Formula, Symmetry, Method, "Phonon thermal conductivity κph at room temperature in the best heat-conducting direction, calculated with HSE06 [W m-1 K-1]"
La2SeS2, No. 164, hybrid DFT (HSE06), 2.71